Simulation summary

When ZrWSSe3 (#164) (2 + 2 superlattice) is calculated with GFN1-xTB (tight binding) (remark: doubtful: it relaxed to a cell whose proportions differ from the given one's by over 8%), the electronic DOS in a window of about ±0.4 eV centered on the Fermi energy is 0.372 states/eV per atom.

When TaSiC2 (#122) is calculated with DFT-PBEsol, the electronic DOS in a window of about ±0.4 eV centered on the Fermi energy is 0.465 states/eV per atom.

When NiPdAgSn (P4/nmm) (1 + 1 superlattice) is calculated with DFT-PBEsol, the electronic DOS in a window of about ±0.4 eV centered on the Fermi energy is 0.478 states/eV per atom.

We ran DFT-PBEsol on AgAuNi2Pd2Sn2 (#156) (2 + 2 superlattice) and found that its electronic DOS in a window of about ±0.4 eV centered on the Fermi energy is 0.489 states/eV per atom.

When HfZrNbN3 (P3m1) is calculated with RPBE, the electronic DOS in a window of about ±0.4 eV centered on the Fermi energy is 0.363 states/eV per atom.

When Ta2AsP (Imm2) is calculated with rSCAN, the electronic DOS in a window of about ±0.4 eV centered on the Fermi energy is 0.178 states/eV per atom.

When hcp Ni is calculated with DFT-PBE, the electronic DOS in a window of about ±0.4 eV centered on the Fermi energy is 1.732 states/eV per atom, the spin polarization around the Fermi energy is -68.66 % and the maximum site-projected spin moment is 0.604 μ_B. Experimentally, Ni (fcc, Fm-3m) has an ordered moment of 0.6 μB (for Ni, 0 K, neutron diffraction).

We ran DFT (LDA) on MoRu2Co (P-6m2) and found that its electronic DOS in a window of about ±0.4 eV centered on the Fermi energy is 1.185 states/eV per atom, its spin polarization around the Fermi energy is 0.52 % and its maximum site-projected spin moment is 0.841 μ_B.

When NbMoS4 (#187) is calculated with WC (remark: doubtful), the electronic DOS in a window of about ±0.4 eV centered on the Fermi energy is 0.359 states/eV per atom.

When NiWNb2Mo4 (P4/mmm) (1 + 1 superlattice) is calculated with RPBE, the electronic DOS in a window of about ±0.4 eV centered on the Fermi energy is 1.005 states/eV per atom.

When Pt2GeSi (Pmc21) is calculated with DFT (r2SCAN), the electronic DOS in a window of about ±0.4 eV centered on the Fermi energy is 0.238 states/eV per atom.

We ran DFT (r2SCAN) on ZrNbCN (#160) and found that its electronic DOS in a window of about ±0.4 eV centered on the Fermi energy is 0.308 states/eV per atom.

When MnAlSi (#129) is calculated with rSCAN, the electronic DOS in a window of about ±0.4 eV centered on the Fermi energy is 0.363 states/eV per atom, the spin polarization around the Fermi energy is -17.30 % and the maximum site-projected spin moment is 1.909 μ_B.

We ran DFT-PBE on ordered Pt3Sb0.5As0.5 (#107) (1 + 1 superlattice) and found that its electronic DOS in a window of about ±0.4 eV centered on the Fermi energy is 0.471 states/eV per atom.

When BaAl4 (I4/mmm) is calculated with r2SCAN+rVV10, the electronic DOS in a window of about ±0.4 eV centered on the Fermi energy is 0.252 states/eV per atom.

We ran DFT-PBEsol on SrCa (Pmmn) (2 + 2 superlattice) and found that its electronic DOS in a window of about ±0.4 eV centered on the Fermi energy is 1.204 states/eV per atom.

When TaNbMo2S8 (Pm) (2 + 2 superlattice) is calculated with r2SCAN+D3(BJ), the electronic DOS in a window of about ±0.4 eV centered on the Fermi energy is 0.465 states/eV per atom.

We ran DFT (r2SCAN) on Pd (remark: doubtful) and found that its electronic DOS in a window of about ±0.4 eV centered on the Fermi energy is 1.618 states/eV per atom.

When RhPt (P4/mmm) (1 + 1 superlattice) is calculated with PW91, the electronic DOS in a window of about ±0.4 eV centered on the Fermi energy is 1.689 states/eV per atom.

We ran DFT-PBE on MoGeSi (#107) and found that its electronic DOS in a window of about ±0.4 eV centered on the Fermi energy is 0.194 states/eV per atom.

When Zr2CN (#187) is calculated with DFT-PBEsol, the electronic DOS in a window of about ±0.4 eV centered on the Fermi energy is 0.265 states/eV per atom.

When TiMoSe2S2 (#156) (4 + 4 superlattice) is calculated with DFT (LDA), the electronic DOS in a window of about ±0.4 eV centered on the Fermi energy is 0.349 states/eV per atom.

When TaCuS2 (#186) is calculated with DFT (r2SCAN), the electronic DOS in a window of about ±0.4 eV centered on the Fermi energy is 0.044 states/eV per atom.

We ran DFT (LDA) on Hf2Zn (#139) and found that its electronic DOS in a window of about ±0.4 eV centered on the Fermi energy is 0.776 states/eV per atom.

When AgAuCu2Sn2 (I4mm) (1 + 1 superlattice) is calculated with DFT (LDA), the electronic DOS in a window of about ±0.4 eV centered on the Fermi energy is 0.336 states/eV per atom.

When Al6SnAu (#123) (1 + 1 superlattice) is calculated with DFT-PBE (remark: doubtful: the k-mesh, or the interpolation on it, may be too coarse), the electronic DOS in a window of about ±0.4 eV centered on the Fermi energy is 0.434 states/eV per atom.

When NbMoSe4 (P-6m2) is calculated with TPSS (remark: doubtful), the electronic DOS in a window of about ±0.4 eV centered on the Fermi energy is 0.386 states/eV per atom.

When Nb6AlGa (Pm-3) (1 + 1 superlattice) is calculated with DFT-PBE, the electronic DOS in a window of about ±0.4 eV centered on the Fermi energy is 1.233 states/eV per atom.

We ran DFT-PBEsol on NiAuZn2 (P4/mmm) and found that its electronic DOS in a window of about ±0.4 eV centered on the Fermi energy is 0.383 states/eV per atom.

When NiFe2Co (#187) is calculated with DFT-PBE, the electronic DOS in a window of about ±0.4 eV centered on the Fermi energy is 1.230 states/eV per atom, the spin polarization around the Fermi energy is -47.92 % and the maximum site-projected spin moment is 2.466 μ_B.

We ran PBE+SOC on V (#229) and found that its electronic DOS in a window of about ±0.4 eV centered on the Fermi energy is 1.646 states/eV per atom.

When Pd2SiGe (Pmc21) (1 + 1 superlattice) is calculated with DFT-PBE, the electronic DOS in a window of about ±0.4 eV centered on the Fermi energy is 0.278 states/eV per atom.